Co substituting for Ru at the Σ5 (210)[001] symmetric tilt grain boundary in CsCl-type RuAl, substituting on the most compressed Ru site, one solute atom per 1.19 nm²
functional: r2SCAN
remark: not checked against measurements
solute segregation energy, referenced to a substitutional site in bulk RuAl (negative values favour segregation): -0.03 eV